an O vacancy with added N near the interface of amorphous Al2O3 on amorphous InGaZn4O7, 0.7 Å into the amorphous Al2O3 from interface 1; TASK (remark: one site in one model; one charge is only metastable; the glass itself may hold the carrier; the same calculation in HSE06 missed its lab check); (+1/0) charge transition level above the VBM of amorphous InGaZn4O7: -0.65 eV
V_O + N near the interface of a-HfO2 on a-InGaZn4O7, d_int = 1.8 Å (in a-InGaZn4O7, from interface #1); HISS (remark: one site in one model; a metastable level in HSE06; the glass itself may hold the carrier; includes a wider rearrangement of the stack; its depth differs with its charge; the same calculation in HSE06 missed its lab check); (+2/+1) charge transition level above the VBM of amorphous InGaZn4O7: 2.62 eV; (+1/0) charge transition level above the VBM of amorphous InGaZn4O7: 2.86 eV